Hf2PtS5Se in P3m1, -1% uniaxial strain along [1-100]; rVV10; total energy per atom referenced to zero strain 0.921 meV atom⁻¹; uniaxial stress (+ tensile, − compressive) -1.342 GPa
β-Si₃N₄, -2.25% uniaxial strain along [11-20]; DFT (r2SCAN); total energy per atom referenced to zero strain 5.599 meV atom⁻¹; uniaxial stress (+ tensile, − compressive) -7.555 GPa
ordered In₀.₆Ga₀.₄As in R3m, No. 160, +3% biaxial strain in the (0001) plane, other dimensions held; DFT-PBEsol; total energy per atom referenced to zero strain 19.20 meV atom⁻¹; average in-plane stress (σxx + σyy)/2 (tensile > 0) 3.685 GPa
CoPd₅ in P6̄2m, No. 189, +0.75% biaxial strain in the (10-10) plane; PET-OMat-S (machine-learned potential); total energy per atom referenced to zero strain 1.136 meV atom⁻¹; average in-plane stress (σxx + σyy)/2 (tensile > 0) 1.681 GPa
Pb₂CdS₃ in Immm, No. 71, +1.5% biaxial strain in the (001) plane; DFT-PBEsol; total energy per atom referenced to zero strain 3.703 meV atom⁻¹; average in-plane stress (σxx + σyy)/2 (tensile > 0) 1.643 GPa
InGaSe₂I₂ in Cm, No. 8, +0.75% biaxial strain in the (010) plane; r2SCAN+D3(BJ); total energy per atom referenced to zero strain 0.343 meV atom⁻¹; average in-plane stress (σxx + σyy)/2 (tensile > 0) 0.209 GPa
Ag₂CdGeS₄ in I4̄, No. 82, +2.25% biaxial strain in the (001) plane; DFT (LDA); total energy per atom referenced to zero strain 3.679 meV atom⁻¹; average in-plane stress (σxx + σyy)/2 (tensile > 0) 1.189 GPa
Bi₂STeCl₂ in P3m1, No. 156, +1% uniaxial strain along [0001]; DFT (LDA); total energy per atom referenced to zero strain 0.112 meV atom⁻¹; uniaxial stress (+ tensile, − compressive) 0.195 GPa